First-principles data

ordered Cd$_{0.5}$Zn$_{0.5}$S$_{0.75}$Se$_{0.25}$ [#156], in the unit cell of Mg$_2$Zn$_2$S$_3$Se | DFT (PBEsol) | calculated smallest direct gap 1.297 eV
β-moly disilicide [#180] | mBJ (remark: doubtful: the gap is so narrow that the bands may be crossed or inverted) | calculated smallest direct gap 0.570 eV
ordered Sr$_{0.5}$Ca$_{0.5}$F$_2$ [#63] | DFT (r2SCAN) | calculated smallest direct gap 6.141 eV
C$_{16}$H$_8$O$_3$ [#19] | HSE06+D3(BJ) | calculated smallest direct gap 3.768 eV
MgGa2SnO6 [R3] | HLE17 | calculated smallest direct gap 3.271 eV
Ba$_2$Bi$_2$Zn [#72] | MN12-SX | calculated smallest direct gap 0.910 eV
MgCd3Se4 [R3m] | mBJ | calculated smallest direct gap 2.148 eV
W2Mo2S2Te5Se [Cm] | rev-vdW-DF2 | calculated smallest direct gap 1.045 eV
gallium orthovanadate [#12] | hybrid DFT (HSE06) | calculated smallest direct gap 3.777 eV
Ag$_2$SbScSe$_4$ [#40] | hybrid DFT (HSE06) | calculated smallest direct gap 1.132 eV
carbon dioxide [#60], under an applied pressure of 3 GPa | HSE06+D3 | calculated smallest direct gap 8.537 eV
Be$_2$S$_7$Zn$_5$ [#160], (0001) in-plane biaxial strain of +3% | hybrid DFT (HSE06) | calculated smallest direct gap 3.615 eV | hole mass (harmonic mean over directions) 0.571 m_e | energy relative to the unstrained cell 15.82 meV/atom | mean in-plane stress, positive in tension 4.413 GPa